Simulation summary

## Si(OEt)4 adsorbed on Mo(110), with half a layer of O in threefold hollows (2×1), coverage 0.89 per nm², intact
r²SCAN+rVV10 results
remark: at best metastable, as a reacted form is lower in r2SCAN+rVV10
shortest O_ads–Mo_surf bond distance: 2.51 Å
largest change in C-O bond length on adsorption: 0.044 Å
largest change in Si-O bond length on adsorption: 0.043 Å

## acetylacetone (enol) adsorbed on bare β-Mo2N(001), coverage 0.69 per nm², intact
vdW-DF2 results
remark: the surface is metastable, as it has a lower form
shortest O_ads–Mo_surf bond distance: 2.14 Å